HISS gives CaPd2Ag4 in I4/mmm a DOS within ~0.4 eV of E_F of 0.239 states/eV per atom.

rVV10 gives the point defect As(Te) (next to 1 Mo and 2 Nb) in NbMo3Se6Te2 in P1 (substitution level 1/4) (remark: doubtful: it relaxed to a cell whose proportions differ from the given one's by over 8%) a DOS within ~0.4 eV of E_F of 0.378 states/eV per atom.